Fe4Co [P-3m1]; r2SCAN meta-GGA; mean atomic volume: 9.9 Å^3/atom